Within optB88-vdW//r2SCAN+rVV10, MoO2Cl2 adsorbed on a full inhibitor layer of 3-hexyne (bound by hexyne → C6H9* + ½ H2; 3.2 per nm²), less one molecule per cell, on bare Ru(0001) slab (1.57 nm² periodic slab model) (remark: not checked against measurements) is found to have a molecular adsorption energy (negative if bound) of -0.63 eV.
Within optB88-vdW//r2SCAN+rVV10, tetrakis(tert-butoxo)hafnium adsorbed on a full inhibitor layer of bis(dimethylamino)dimethylsilane (bound by SiMe2(NMe2)2 + H* → SiC4H12N* + C2H7N; 1.7 per nm²) on amorphous HfO2 with 6.7 OH per nm² (1.19 nm² cell) (remark: not checked against measurements; crowded by its periodic images; one patch of a glass that a learned potential made) is found to have a molecular adsorption energy (negative if bound) of -1.56 eV.
(1-ethyl-1,4-cyclohexadiene)(ethylbenzene)ruthenium adsorbed on a full inhibitor layer of bis(dimethylamino)dimethylsilane (bound by SiMe2(NMe2)2 + H* → SiC4H12N* + C2H7N; 0.7 per nm²) on methylated amorphous SiO2 (a model of SiOCH), with 2.8 Si-CH3 and 1.4 OH per nm² (1.45 nm² cell) was studied in r2SCAN+rVV10 (remark: not checked against measurements; one patch of a glass that a learned potential made; the slab may have a lower form), where its molecular adsorption energy (negative if bound) equals -0.72 eV.
Within RPBE//r2SCAN+rVV10, acetic acid adsorbed on bare Cu(111) slab (0.88 nm² periodic slab model) (remark: not checked against measurements) is found to have a molecular adsorption energy (negative if bound) of 0.13 eV.
Within optB88-vdW//r2SCAN+rVV10, MoF6 adsorbed on W(110), with half a layer of O in threefold hollows (2×1) (1.13 nm² cell) (remark: not checked against measurements; includes a rearrangement of the surface) is found to have a molecular adsorption energy (negative if bound) of -1.34 eV.
MoCl5 adsorbed on a full inhibitor layer of acetylacetone (enol) (bound by Hacac → C5H7O2* + ½ H2; 2.7 per nm²), less one molecule per cell, on bare Co(0001) slab (1.47 nm² periodic slab model) was studied in r2SCAN+rVV10 (remark: not checked against measurements; the inhibitors move aside, over an unknown barrier), where its molecular adsorption energy (negative if bound) equals -4.50 eV.
Pentakis(dimethylamido)tantalum adsorbed on Cu native-oxide surrogate, Cu₂O(100) with 5.6 bridging OH per square nanometer (1.43 nm² periodic slab model) was studied in rev-vdW-DF2//r2SCAN+rVV10 (remark: not checked against measurements), where its molecular adsorption energy (negative if bound) equals -0.85 eV.
Tetrakis(dimethylamido)molybdenum adsorbed on a full inhibitor layer of butanethiol (bound by BuSH → C4H9S* + ½ H2; 5.6 per nm²), less one molecule per cell, on clean (100)-oriented TiN surface (1.78 nm² periodic slab model) was studied in rev-vdW-DF2//r2SCAN+rVV10 (remark: not checked against measurements; its electronic state is in doubt; the reference layer relaxed to a lower form), where its molecular adsorption energy (negative if bound) equals -0.66 eV.
Within optB88-vdW//r2SCAN+rVV10, Mo(CO)6 adsorbed on a full inhibitor layer of hexanethiol (bound by HexSH → C6H13* + S* + ½ H2; 2.6 per nm²), less one molecule per cell, on bare Mo(110) (1.54 nm² cell) (remark: not checked against measurements; the adsorbed molecule has taken so much charge that it has all but reacted) is found to have a molecular adsorption energy (negative if bound) of -4.29 eV.
MoOF4 adsorbed on disordered RuO₂ on Ru(0001) with an OH density of 3.8 nm⁻² (ruthenium native-oxide model) (1.57 nm² periodic slab model) was studied in r2SCAN+rVV10 (remark: not checked against measurements; a structure isn't fully relaxed; one patch of a glass that a learned potential made; the reference surface relaxed to a lower form), where its molecular adsorption energy (negative if bound) equals -2.18 eV.
H2 adsorbed on amorphous Si3N4 with 4.3 NH2 and 4.3 NH per nm², carrying the product of N-H* + Ru(EtCp)(dmpd) → N-Ru(EtCp)* + Hdmpd (1.16 nm² cell) was studied in r2SCAN+rVV10 (remark: not checked against measurements; includes a rearrangement of the surface; one patch of a glass that a learned potential made; the precursor's own reaction is doubtful; the reference surface relaxed to a lower form; the slab has a lower form), where its molecular adsorption energy (negative if bound) equals -0.30 eV.
Within rev-vdW-DF2//r2SCAN+rVV10, (cyclopentadienyl)tris(dimethylamido)hafnium adsorbed on hydroxylated m-ZrO₂(-111), bridging OH coverage 4.5 nm⁻² (1.33 nm² periodic slab model) (remark: not checked against measurements; a lower, reacted state exists; includes a rearrangement of the surface) is found to have a molecular adsorption energy (negative if bound) of -0.89 eV.
H2 adsorbed on a full inhibitor layer of pivalic acid (bound by tBuCOOH + OH* → C5H9O2* + H2O; 3.6 per nm²) on amorphous Al2O3 with 7.2 OH per nm² (1.11 nm² cell) was studied in r2SCAN+rVV10 (remark: this method missed its lab check on layers' densities and losses; one patch of a glass that a learned potential made; the slab has a lower form), where its molecular adsorption energy (negative if bound) equals -0.04 eV.
HfCl4 adsorbed on bare C54 TiSi₂(001) surface (1.57 nm² periodic slab model) was studied in r2SCAN+rVV10 (remark: not checked against measurements; the slab has a lower form), where its molecular adsorption energy (negative if bound) equals -3.52 eV.
MoCl5 adsorbed on bare WC(0001), ending in W (0.88 nm² periodic slab model) was studied in optB88-vdW//r2SCAN+rVV10 (remark: not checked against measurements; a lower, reacted state exists; the adsorbed molecule has a nearly broken bond), where its molecular adsorption energy (negative if bound) equals -5.84 eV.
Within HSE06-D3(BJ)//r2SCAN+rVV10, dicarbonyl(methylcyclopentadienyl)(nitrosyl)molybdenum adsorbed on amorphous TiO₂ with 4.1 OH/nm² (1.46 nm² periodic slab model) (remark: not checked against measurements; one patch of a glass that a learned potential made) is found to have a molecular adsorption energy (negative if bound) of -1.21 eV.